DFT results

Si3C [P-4m2, No. 115], +1.6% (001) biaxial strain by PET-OMat-S (machine-learned potential) => strain-induced change in total energy 3.974 meV per atom, average in-plane stress (tensile positive) 2.696 GPa
Fe3As2 [P-3m1], on the lattice of Ru3As2 by DFT (r2SCAN) => net magnetic moment μ 1.6 Bohr magnetons per atom
intermetallic RhZnCu4 [F-43m, No. 216] by HISS => DOS within ~0.2 eV of EF 0.337 states/eV per atom
AlIn3PAsSb2 [Cm, No. 8] by DFT (r2SCAN) => average distance d_avg from In to the 4 nearest atoms 2.720 Å, average distance d_avg from Al to the 4 nearest atoms 2.553 Å